## rhombohedral YAuTe$_{2}$ in R$\bar{3}$m, rhombohedral
DFT-r2SCAN results
atomic volume: 28.8 Å³/atom

## monoclinic Fe$_{3}$Pt$_{2}$Ni in C2/m, monoclinic
DFT-PBEsol results
lattice constant a: 12.89 Å
length of lattice vector b: 2.641 Å
c: 4.502 Å
theoretical density: 13.43 g/cm^3
average nearest-neighbour interatomic distance: 2.539 Å
lattice parameter β (conventional cell): 95.78 degrees

## Mn3FeAl4 in P4/mmm, -4.5% uniaxial strain along [001]
PBEsol+DMFT results
highest long-lived on-site d-electron moment in the paramagnetic (PM) phase: 2.150 Bohr magnetons
instantaneous d-shell moment (maximum over sites): 2.668 Bohr magnetons

## rhombohedral In$_{4}$BAs$_{3}$Sb$_{2}$ in R3m, rhombohedral, +1.5% equibiaxial strain in (11$\bar{2}$0)
DFT-r2SCAN results
ΔE vs. the undeformed cell: 4.067 meV/atom
⟨σ$_{∥}$⟩ (tension positive): 1.641 GPa

## monoclinic Mg$_{2}$Ga in C2/m, monoclinic
mBEEF results
remark: doubtful: it includes the strain energy of another functional's geometry
total-energy difference E − E_P$\bar{6}$2c: 55.90 meV/atom

## cubic Mg$_{2}$CdH$_{6}$ in Fm$\bar{3}$m, cubic
DFT-r2SCAN results
theoretical density: 3.311 g/cm^3
average nearest-neighbour interatomic distance: 2.050 Å
lattice constant a: 6.946 Å
mean Cd-site bond distance (CN = 6): 1.932 Å

## hexagonal Y$_{8}$Ni in P$\bar{6}$2m, hexagonal
DFT-r2SCAN results
calculated band gap: 0.00 eV

## tetragonal ZrSnSe$_{2}$S$_{2}$ in P$\bar{4}$, tetragonal, +2.4% biaxial strain in (110), no Poisson relaxation
DFT-PBEsol results
ΔE vs. the undeformed cell: 2.860 meV/atom
⟨σ$_{∥}$⟩ (tension positive): 0.802 GPa